Computed values

ZrSiO4 in I41/amd, Sr on Zr's site | r2SCAN with HSE06 band edges + a polaron self-interaction correction (remark: a charge may not be stable; such peaks were too low in GaN) | E$_{em}$ (radiative e⁻ capture, initial charge -1): 4.00 eV
ordered AlSb$_{0.5}$As$_{0.5}$ in P$\bar{4}$m2, Bi substitutional on Al, ordered phase of the alloy | r2SCAN+rVV10 with HSE06 band edges (remark: such peaks were too low in GaN) | E$_{em}$ (radiative e⁻ capture, initial charge +1): 0.60 eV
InAlP2 in P-4m2, interstitial Ar | r2SCAN with HSE06 band edges (remark: the carriers may be the host's own; a lower state may be missing; such peaks were too low in GaN) | E$_{em}$ (radiative e⁻ capture, initial charge +2): 0.81 eV